{"compound": "gaseous SF3Br⁻", "system": "doublet, anion of: bromotrifluorosulfur", "method": "ωB97X-D3(BJ)", "largest F-S-F angle [degrees]": 173}